Computed values

1. Ag2CdI4 (I-42m), (101) surface, 22.7 Å film: HISS (remark: doubtful: it includes the strain energy of another functional's geometry) surface energy σ 0.08 J/m2
2. (001)-oriented AgNO3 surface (#18), 15.3 Å slab: HSE06 ionisation energy 7.66 eV
3. CaLa4Te5 (I4/m), neutral Te interstitial, 30-atom cell: HSE12 mean density of states in a window of roughly ±0.4 eV centred on EF 0.382 states/eV per atom
4. chalcopyrite AlAgS2, bismuth atom occupying a sulfur lattice site (BiS), site fraction 1/16: DD-RSH-CAM calculated energy separation between the highest filled and lowest empty states 1.384 eV, net μ_spin per cell 1 Bohr magnetons, largest local magnetic moment (spin contribution) 0.275 Bohr magnetons
5. (010)-oriented SrSbO2Cl surface (#11), 8.3 Å slab: r2SCAN ionisation energy 5.64 eV
6. SnGe4SiN8 (#216), neutral antisite germanium on the nitrogen sublattice (GeN) (next to 3 Ge and 1 Si), calculated in a cell of 28 atoms: r2SCAN mean radial displacement of the defect's first coordination shell (positive outward) 0.215 angstrom, maximum host-atom displacement Δr_max 0.433 angstrom
7. PdAu4Ag3, (100) film, about 10 Å thick ({110} on the underlying tetragonal axes), with Li for the outermost Ag: optB88-vdW workfunction 4.62 eV
8. Nb4W3, (0001) film, about 13 Å thick ({111} on the underlying cubic axes), with Mo for the outermost W: HSE06 workfunction 4.07 eV
9. Nb2Se (#129), ultrathin sheet, number of layers: 3: LDA mean density of states in a window of roughly ±0.2 eV centred on EF 0.665 states/eV per atom
10. CaGeO3 (R-3): HSE06 calculated direct band gap 6.097 eV
11. Sc6SeS5 (C2/m), P substituting for S (site 2 of 3), 1 in 20: HSE06 mean density of states in a window of roughly ±0.4 eV centred on EF 0.388 states/eV per atom
12. Ni4BaO8 (#166), bismuth atom occupying a nickel lattice site (BiNi) (site 1 of 2), x_Bi = 25%: LDA mean density of states in a window of roughly ±0.4 eV centred on EF 0.341 states/eV per atom, spin polarization P close to the Fermi level 46.86 %, net μ_spin per cell 3 Bohr magnetons, largest local magnetic moment (spin contribution) 0.675 Bohr magnetons
13. (100)-oriented Na5BrI4 surface (#139), 9.0 Å slab: HSE06 calculated energy gap 4.15 eV
14. InCu8 (#139): r2SCAN ΔHf 0.02 eV per atom
15. PdPt4Fe5 (#10): PBEsol longitudinal wave velocity of the polycrystalline aggregate 5.059 km s⁻¹, transverse sound velocity vt of the polycrystalline aggregate 2.727 km s⁻¹, θD from elastic constants 381.8 K
16. TaSSe, neutral vacancy on the selenium sublattice (VSe) in a sheet, calculated in a cell of 36 atoms: r2SCAN calculated energy separation between the highest filled and lowest empty states 0.000 eV
17. Y3NO3 (#166): r2SCAN calculated maximum bandgap in the neighbourhood of the Fermi energy 2.575 eV, calculated energy separation between the highest filled and lowest empty states 2.575 eV
18. In3Hg2Li3SeS7 (#1): PBEsol bulk modulus 43 GPa
19. CaCu2O3 (Pmmn), Ga substituting for Cu, 1 in 16: PBEsol (remark: doubtful) energy of substitution -2.14 eV
20. CdZnLi2Rb2Se4 (#21): PET-OMAD-S (machine-learned potential) G_Hill 14.87 GPa, polycrystalline Young's modulus (Hill) 37.34 GPa, largest normal-mode wavenumber at the simulation cell's Brillouin-zone center 366.5 cm⁻¹, excess enthalpy over a mechanical mixture of I-4m2 RbLiZnSe2 and I-4m2 RbLiCdSe2 -2.849 meV per atom, Poisson's ratio from the Hill-averaged bulk and shear moduli 0.255, longitudinal wave velocity of the polycrystalline aggregate 3.157 km s⁻¹
21. AlGaNP (#115), tin atom occupying an aluminum lattice site (SnAl), site fraction 1/8: PET-OMAD-S (machine-learned potential) energy of substitution 1.90 eV
22. Hf2SiAsTe2, neutral Hf-on-Te antisite in a sheet, 54-atom cell: HSE06 mean density of states in a window of roughly ±0.4 eV centred on EF 0.224 states/eV per atom
23. ZrHfCN (#156), molybdenum atom occupying a hafnium lattice site (MoHf) (next to 6 C), site fraction 1/8: r2SCAN energy of substitution 1.75 eV
24. (110)-oriented Cu2YLa surface (#225), 7.5 Å slab: PBEsol surface energy σ 1.04 J/m2